Formula	Space group	System	Functional	Remark	Maximum zone-center phonon frequency (no LO-TO splitting) [cm-1]	experiment
ScZnInO4	R3m	-	DFT (PBEsol)	without LO-TO splitting	626	-
H2PbCr2As2O10	C2/m	-	PET-OMat-S (machine-learned potential)	without LO-TO splitting	3429	-
ZnHgTe2	R3m	+2% biaxial strain in the (0001) plane	Stillinger-Weber (force field)	without LO-TO splitting	261	-
InGa4Sb5	I-4	-	DFT (PBEsol)	without LO-TO splitting	215	-
YCoGa5	P4/mmm	at 6 GPa	DFT (PBEsol)	without LO-TO splitting	303	-
PdSi	F-43m	at 12 GPa	MACE-MPA-0 (machine-learned potential)	without LO-TO splitting	359	-
OsSb2	Pnnm	-	r2SCAN meta-GGA	without LO-TO splitting	234	-
Ru2FeSi	Fm-3m	-	DFT (PBE)	without LO-TO splitting	290	-
NbSiC2	P6_3mc	-	DFT (PBEsol)	without LO-TO splitting	706	-
MoSi2-type Au2Al	-	at 4 GPa	EAM (force field)	without LO-TO splitting	238	-
Al2AsSb	R3m	+2% biaxial strain in the (11-20) plane, other dimensions held	PET-OMAD-S (machine-learned potential)	without LO-TO splitting	330	-
DyCeFe2Si2	P4mm	-	PET-OMat-S (machine-learned potential)	without LO-TO splitting	378	-
WMoSe2Te2	P-6m2	-	PBE+D3(BJ)	without LO-TO splitting	295	-
NbMo2S3Se3	P3m1	-	GFN1-xTB (tight binding)	doubtful: it relaxed to a cell whose proportions differ from the given one's by over 8%; without LO-TO splitting	365	-
WMoO6	P4mm	-	DFT (PBEsol)	without LO-TO splitting	1009	-
rutile SnO2	-	-0.8% uniaxial strain along [001]	MACE-MPA-0 (machine-learned potential)	without LO-TO splitting	708	unstrained SnO2 (rutile, P42/mnm): highest zone-centre phonon = 782 cm⁻¹ (single crystal, B2g, Raman active)